Crystal	Space group	System	expt.	Theory	Remark	Calculated energy gap [eV]
K<sub>2</sub>S<sub>2</sub>Se<sub>2</sub>SrZn<sub>2</sub>	Cm	-	-	vdW-DF-cx	-	1.72
Ge<sub>3</sub>La<sub>2</sub>Mg<sub>6</sub>	-	(10-10) film, ≈7-Å-thick layer with the outermost Ge substituted by Pb, indices in the ordered crystal's lattice basis	-	HSE06	-	0.00
AsMgPSi(010) surface	Cc	8.3 Å thick film	-	mTASK	-	1.62
Ba<sub>2</sub>Cu<sub>3</sub>O<sub>5</sub>(100) surface	Cmmm	7.9 Å thick film	-	HSE06	-	0.00
AuPt<sub>3</sub>Zn<sub>4</sub>(110) surface	P4/mmm	8.1 Å thick film	-	HSE06	-	0.00
Rh4Pd	Immm	(001) surface, 20.2 Å film	-	PBEsol	-	0.00
lanthanum titanium trioxide (LaTiO<sub>3</sub>)	C2/m	-	LaTiO3 (orthorhombic perovskite, Pbnm, Pnma): band gap 0.2 eV	HISS+SOC	doubtful	0.32
Ta3NbC	C2/m	(110) surface, 12.5 Å film	-	HSE06	-	0.00
AsAuO<sub>6</sub>Sr<sub>2</sub>	C2/m	-	-	PBEsol	-	1.62
Ba2PdCuP2	P-6m2	-	-	GAM	-	0.00
CS<sub>5</sub>Y<sub>5</sub>(100) surface	C2/m	17.2 Å thick film	-	PBEsol	-	0.00
aluminum sulfide (Al<sub>2</sub>S<sub>3</sub>)	C2/m	(100)-oriented surface, 14.9 Å thick film	bulk Al2S3 (α, P61): band gap 4.1 eV (300 K)	GW (G0W0@r²SCAN)	-	3.48
strontium tungstate (SrWO<sub>4</sub>)	Cmc2<sub>1</sub>	(110)-oriented surface, 11.2 Å thick film	-	BEEF-vdW	-	3.31
Ag<sub>3</sub>Y<sub>4</sub>Zn(110) surface	P4/mmm	12.6 Å thick film	-	vdW-DF2	-	0.00
BaCdGa<sub>2</sub>Li	C2	-	-	r2SCAN	-	0.00
FeB-type zirconium monosilicide(110) surface	-	6.6 Å thick film	bulk ZrSi (B27, Pnma): band gap 0 eV (metallic, no gap)	HSE06	-	0.00
Mo<sub>4</sub>V(010) surface	C2/m	8.7 Å thick film	-	HSEsol+SOC	-	0.00
Pd<sub>5</sub>TaZn<sub>4</sub>	P4/mmm	-	-	HSEsol	-	0.00
As<sub>2</sub>Ba<sub>3</sub>BiNa<sub>3</sub>	-	(10-10) film, ≈7-Å-thick layer with the outermost Ba substituted by Ca, indices in the ordered crystal's lattice basis	-	LDA	-	0.15
Ca<sub>3</sub>In<sub>3</sub>Sn<sub>2</sub>(010) surface	Cmcm	11.6 Å thick film	-	HISS	-	0.00
Ga6As5N	P31m	-	-	HSE06	-	0.54
In2GaP2As	P-3m1	(11-20) surface, 9.5 Å film	-	HSEsol	-	0.00
Au<sub>2</sub>BaP<sub>4</sub>	Fddd	-	-	HSE06	-	0.81
Ni2Cu	I41/amd	(001) surface, 15.7 Å film	-	HSE06	-	0.00
Nb<sub>5</sub>VW<sub>4</sub>(101) surface	P4/mmm	12.5 Å thick film	-	HISS	-	0.00
AgMg<sub>7</sub>Pd<sub>2</sub>	P3m1	-	-	PBEsol	-	0.00
S<sub>2</sub>Se<sub>2</sub>SnZn<sub>2</sub>	P2	-	-	HSEsol	-	1.62
Pt<sub>4</sub>Sc<sub>5</sub>Sn	P4/mmm	-	-	PBEsol	-	0.00
RbAlS2	C2/c	-	-	HSE12s	-	4.39
Br<sub>4</sub>InK<sub>3</sub>(100) surface	I4/mmm	9.8 Å thick film	-	r2SCAN	-	2.95
Hf4ZrS4Se6	Cm	sheet, 2 layers	-	mTASK	-	1.59
Al<sub>2</sub>As<sub>3</sub>Ga(11-20) surface	P3m1	8.0 Å thick film	-	HSE06@PBE	-	1.79